First-principles data

| Crystal | Symmetry | System | Method | Remark | Result |
|---|---|---|---|---|---|
| Au3In3N2As2 | P4mm | - | DFT (PBE) | - | electronic density of states near the Fermi level (within about 0.2 eV) 0.407 states/eV per atom |
| LuIn2Al | P4/mmm | in the LuIn2Ga lattice | DFT (PBE) | doubtful: the k-mesh, or the interpolation on it, may be too coarse | electronic density of states near the Fermi level (within about 0.2 eV) 0.456 states/eV per atom; Fermi velocity averaged over the Fermi surface 6.580 10⁵ m/s |
| GaAsS2Se2 | Pm | in the GaVS2Se2 lattice | DFT (PBEsol) | - | electronic density of states near the Fermi level (within about 0.2 eV) 0.485 states/eV per atom |
| Ag2Hg | P6/mmm | - | PBE+D3(BJ) | - | electronic density of states near the Fermi level (within about 0.2 eV) 0.322 states/eV per atom; shear modulus (VRH average) 15.30 GPa; polycrystalline Young's modulus (Hill) 43.44 GPa; c11 127.7 GPa; c12 88.72 GPa; c13 49.90 GPa |
| Na2Mg2CTe | Pmm2 | - | PW91+SOC | doubtful | electronic density of states near the Fermi level (within about 0.2 eV) 0.050 states/eV per atom |
| RuCoGa2 | P4/mmm | at p = 6 GPa | DFT (PBE) | - | electronic density of states near the Fermi level (within about 0.2 eV) 0.567 states/eV per atom; Fermi velocity averaged over the Fermi surface 3.692 10⁵ m/s |
| LiHg2 | P6/mmm | - | DFT (LDA) | - | electronic density of states near the Fermi level (within about 0.2 eV) 0.306 states/eV per atom |
| ordered W0.5Mo0.5SiC2 | P3m1 | (0001) biaxial strain, ε = -1% | DFT (PBEsol) | - | electronic density of states near the Fermi level (within about 0.2 eV) 0.412 states/eV per atom; E(ε) − E(0) 3.609 meV/atom; mean in-plane stress (negative in compression) -4.456 GPa |
| Fe6PtNi | P4/mmm | (110) biaxial strain, ε = -1.5% | DFT (PBEsol) | - | electronic density of states near the Fermi level (within about 0.2 eV) 1.015 states/eV per atom; spin polarisation near the Fermi level -56.21 %; highest spin magnetic moment among all atomic sites 2.673 Bohr magnetons; E(ε) − E(0) 3.809 meV/atom; mean in-plane stress (negative in compression) -3.236 GPa |
| SnAl2 | P6_222 | - | DFT (r2SCAN) | - | electronic density of states near the Fermi level (within about 0.2 eV) 0.449 states/eV per atom |
| rutile-type IrO2 | - | at p = 8 GPa | DFT (PBEsol) | - | electronic density of states near the Fermi level (within about 0.2 eV) 0.456 states/eV per atom; polarization-averaged intraband plasma energy 4.021 eV; ħω_p,ab 4.327 eV; Drude ħω_p (c-axis component) 3.323 eV; direction-averaged ρλ 11.66 10⁻¹⁶ Ω m²; basal-plane ρλ 10.48 10⁻¹⁶ Ω m² |
| W | Im-3m | - | rSCAN | doubtful | electronic density of states near the Fermi level (within about 0.2 eV) 0.403 states/eV per atom |
| ScAs | Fm-3m | in the ScS lattice | PW91 | - | electronic density of states near the Fermi level (within about 0.2 eV) 0.128 states/eV per atom |
| InBSb2 | P3m1 | at 4.5 GPa | DFT (PBEsol) | - | electronic density of states near the Fermi level (within about 0.2 eV) 0.314 states/eV per atom; Fermi velocity averaged over the Fermi surface 5.804 10⁵ m/s |
| Pd6Ge2Si | P-6 | +1.5% shear deformation between [0001] and [11-20] | DFT (PBE) | - | electronic density of states near the Fermi level (within about 0.2 eV) 0.225 states/eV per atom; E(ε) − E(0) 0.783 meV/atom; tangential stress 1.150 GPa |
| Mo2BC | I-4m2 | +1% biaxial strain in the (001) plane | DFT (PBEsol) | - | electronic density of states near the Fermi level (within about 0.2 eV) 0.454 states/eV per atom; E(ε) − E(0) 2.804 meV/atom; mean in-plane stress (negative in compression) 4.915 GPa |
| ordered Ta0.25Nb0.75 | Pm-3n | - | DFT (PBEsol) | doubtful | electronic density of states near the Fermi level (within about 0.2 eV) 1.308 states/eV per atom |
| hexagonal NiSe | - | at p = 7.5 GPa | SCAN | - | electronic density of states near the Fermi level (within about 0.2 eV) 0.585 states/eV per atom; Fermi velocity averaged over the Fermi surface 4.360 10⁵ m/s |
| ordered EuS0.5Te0.5 | P4/mmm | under uniaxial strain of -1% in the [001] direction | DFT (PBE) | doubtful | electronic density of states near the Fermi level (within about 0.2 eV) 0.680 states/eV per atom; spin polarisation near the Fermi level 84.16 % |
| PtPd2NiSi4 | Pm | - | DFT (LDA) | - | electronic density of states near the Fermi level (within about 0.2 eV) 0.292 states/eV per atom |
| La2SbO2 | I4/mmm | on the lattice of La2BiO2 | DFT (r2SCAN) | - | electronic density of states near the Fermi level (within about 0.2 eV) 0.169 states/eV per atom |
| WMoO5 | I4mm | - | RPBE | - | electronic density of states near the Fermi level (within about 0.2 eV) 0.394 states/eV per atom |
| VOCl | - | freestanding sheet | DFT (LDA) | - | electronic density of states near the Fermi level (within about 0.2 eV) 0.882 states/eV per atom; spin polarisation near the Fermi level 97.27 %; highest spin magnetic moment among all atomic sites 1.459 Bohr magnetons |
| NbMoCN | P3m1 | - | DFT (PBE) | - | electronic density of states near the Fermi level (within about 0.2 eV) 0.295 states/eV per atom; Fermi velocity averaged over the Fermi surface 3.413 10⁵ m/s |
| TiTaSe2Te2 | P-6m2 | - | r2SCAN+rVV10 | - | electronic density of states near the Fermi level (within about 0.2 eV) 0.566 states/eV per atom |
| ZrTiIr4 | F-43m | at 20 GPa | rev-vdW-DF2 | - | electronic density of states near the Fermi level (within about 0.2 eV) 0.998 states/eV per atom |
| Ni3Ag3Sn2 | Pm | under uniaxial strain of +0.8% in the [100] direction | DFT (PBEsol) | - | electronic density of states near the Fermi level (within about 0.2 eV) 0.476 states/eV per atom; E(ε) − E(0) 0.187 meV/atom; tension-positive uniaxial stress 0.607 GPa |
| PtPdNi2Si4 | Pm | +1% biaxial strain in the (001) plane | DFT (PBE) | - | electronic density of states near the Fermi level (within about 0.2 eV) 0.287 states/eV per atom; E(ε) − E(0) 1.905 meV/atom; mean in-plane stress (negative in compression) 2.336 GPa |
| NbWS2Se2 | - | freestanding sheet, biaxially strained in plane by +1.6% | GFN1-xTB (tight binding) | - | electronic density of states near the Fermi level (within about 0.2 eV) 0.822 states/eV per atom; E(ε) − E(0) 4.989 meV/atom; mean in-plane 2D stress (positive = tensile) 1.375 N/m |
| PbVS3 | P6_3/mmc | - | DFT (PBE) | - | electronic density of states near the Fermi level (within about 0.2 eV) 0.691 states/eV per atom; spin polarisation near the Fermi level 79.05 %; highest spin magnetic moment among all atomic sites 0.531 Bohr magnetons |
| ordered Zr0.5Ti0.5NbN2 | R3m | (0001) biaxial strain, ε = +2% | optB86b-vdW | - | electronic density of states near the Fermi level (within about 0.2 eV) 0.416 states/eV per atom |
| ordered PbGe0.25Sn0.75 | P2 | under uniaxial strain of -1% in the [001] direction | LAK | - | electronic density of states near the Fermi level (within about 0.2 eV) 0.140 states/eV per atom |